zinc telluride (F-43m, cubic), Ge-for-Te substitution, q = -2, n_def = 1 × 10²⁰ cm⁻³, no scattering by free carriers by PBEsol (partly with r2SCAN force constants) + T-matrix and Boltzmann transport (remark: the same calculation in r2SCAN missed its lab check on dopants that give free carriers; the defect's scattering is probably a little low; the change in the bonds probably reaches beyond the atoms calculated) -> reduction of the lattice thermal conductivity at 300 K 22 %, added thermal resistivity at 300 K 13 m K/kW